Calculated properties

[HSE06] 4H-SiC, silicon–silicon complex (Si_{C}–Si_{C}), 4H polytype, charge +1, spin 1/2, on the hexagonal site of C and the hexagonal site of C, about Cs symmetry, nucleus: Si with 2 C at 1.81 Å and 2 Si at 2.17 Å, 2.17 Å from the atom with the most spin (remark: the isotropic part lacks core polarization): smallest-magnitude principal value of the ²⁹Si hyperfine tensor = -0.11 MHz, ²⁹Si hyperfine parameter A2 (principal values ordered by magnitude) = 0.86 MHz, ²⁹Si HF tensor principal value Aii (largest in magnitude) = -72.6 MHz
[HSE06] diamond cubic Si, zinc–sulfur complex (Zn_{Si}–S_{Si}), charge +1, spin 1/2, about Cs symmetry, nucleus: Si with 4 Si at 2.35 to 2.36 Å, 3.81 Å from the atom with the most spin, mean of 2 alike, the higher in isotropic coupling's size of 2 such (remark: probably depends on the cell's size; the isotropic part lacks core polarization): smallest-magnitude principal value of the ²⁹Si hyperfine tensor = -2.60 MHz, ²⁹Si hyperfine parameter A2 (principal values ordered by magnitude) = -2.69 MHz, ²⁹Si HF tensor principal value Aii (largest in magnitude) = -11.6 MHz